DFT results

Task: estimate the MVS result for a Ba-for-K substitution in vacancy-ordered double perovskite potassium hexachlorotitanate (1 out of 8).
Answer: total spin moment per cell 0.988 μ_B and highest spin magnetic moment among all atomic sites 0.256 μ_B

Q: What does DFT-LDA give for the neutral H interstitial in Ba2Mg2Sb3 (#2) (28 atoms/cell) (remark: doubtful)?
A: The total spin moment per cell is 0.425 μ_B and the highest spin magnetic moment among all atomic sites is 0.117 μ_B.

Q: What does GGA-PBEsol give for Se substituting for Br (4-fold site) in CsBr3 (Pnma) (1 in 24)?
A: The total spin moment per cell is 1 μ_B and the highest spin magnetic moment among all atomic sites is 0.312 μ_B.

Q: What does N12 give for a neutral Cl vacancy in RbCdIrCl6 (P312) (27-atom cell)?
A: The total spin moment per cell is 1 μ_B and the highest spin magnetic moment among all atomic sites is 0.684 μ_B.